adsorbate-free Ta(110), surface Ta atom (bonded to H and 10 Ta, and to C and Si of the adsorbate; 0.2 Å above the adsorbate-free surface's top heavy atom; one of 2 alike) beside reacted SiMe3Cl (split into C3H9Si (on Ta) and Cl (on Ta)), coverage 0.81 per nm² / r2SCAN on r2SCAN+rVV10 geometries (remark: other products may be lower) / Bader charge on Ta in the ground state 0.18 e / Bader atomic charge q(Ta) in the core-hole final state, hole charge counted -0.55 e
Mo(110) covered by half a monolayer of O in 3-fold hollow sites with (2×1) periodicity, band of the bend of NH bonded to two Mo and N (the higher in wavenumber of 2 such; one mode per cell) at the reacting site after the step N2H4 → NHNH2* + H* (N2H4 dissociates at a bond to H), 1.1 nm² cell / DFT-PBEsol (remark: not checked against measurements; the product may have lower forms) / out-of-plane IR intensity per cell 0.0 km/mol
m-ZrO2, niobium–silicon defect pair (Nb_Zr–Si_Zr), charge -1, spin 1, about C1 symmetry, nucleus: O with 3 Zr at 2.15 to 2.22 Å and 1 Nb at 2.30 Å, 2.3 Å from the atom with the most spin / DFT-HSE06 / ¹⁷O A-tensor eigenvalue of smallest magnitude 0.84 MHz / principal component of A(¹⁷O) with the second-largest magnitude 1.02 MHz / principal component of A(¹⁷O) with the largest absolute value 3.95 MHz / core-polarisation term of the isotropic ¹⁷O HFCC 0.41 MHz
an adatom of F on free-standing monolayer WSe2 (2H) under 2% biaxial tension / DFT-HSE06 (remark: such sites, shapes and spins missed their lab check) / h_F above the outer atomic plane (q = 0) 1.75 Å / F Bader charge, charge state 0 -0.60 e / net spin polarization N_↑ − N_↓ in the -1 charge state 0.0 μB / F–Se bond length to the nearest neighbor (q = -1) 2.52 Å / h_F above the outer atomic plane (q = -1) 1.67 Å / F Bader charge, charge state -1 -0.80 e
Ge_Zn-doped MgZnO2 (Pmc2_1, 3.12% of Zn sites, 6.6×10^20 cm^-3), ordered alloy, periodic array of neutral dopants, at the undoped r2SCAN lattice, site symmetry m, no spin-orbit coupling / TASK on r2SCAN geometries (remark: not checked against measurements; another form is close in energy, and other methods may prefer it) / doping shift ΔEv of the lowest-energy component of the split VB edge -0.230 eV / spectral weight carried by the lowest component of the split valence band maximum 13 % / doping-induced shift of the second-lowest sublevel of the split valence band edge -0.032 eV / spectral weight of the second-lowest VBM-derived level 45 % / ΔEVB of the third-lowest split valence band edge level on doping 0.151 eV / spectral weight of the third-lowest split valence-band-edge level 30 %
(101) face of α-cristobalite (SiO2) bearing 4.9 single silanols (≡Si–OH) per square nanometre, reaction O-AlEt2* + OH → O-AlEt(CH2CH2)* + H2O (hydrogen abstraction by a radical; following O-H* + AlEt3 → O-AlEt2* + C2H6; the grafted Al is bonded to one O and one OH of the surface), 1.63 nm² cell / rev-vdW-DF2//r2SCAN+rVV10 (remark: not checked against measurements) / overall reaction energy ΔE (isolated reactants → isolated products) -1.10 eV / pre-desorption reaction energy E_rxn (vs. separated reactants) -1.57 eV / gaseous product desorption energy 0.47 eV
cubic Y2O3 in Ia-3, No. 206, chlorine substituting for oxygen, charge 0, spin 1/2, about C1 symmetry, nucleus: O with 4 Y at 2.21 to 2.28 Å, 4.18 Å from the atom with the most spin / PBEsol on HSE06 geometries / isotropic ¹⁷O hyperfine constant A_iso -12.1 MHz / A_dip(¹⁷O) (A∥ = A_iso + 2A_dip) -3.21 MHz / ¹⁷O nuclear quadrupole coupling e²Qq/h -0.91 MHz / spin-up minus spin-down electron count in the atom's Voronoi cell 0.061 electrons
Nb2N in P-31m, No. 162, tin substituting for niobium / optB86b-vdW on r2SCAN geometries (remark: not checked against measurements) / solution energy of Sn relative to bulk Sn and bulk Nb 3.16 eV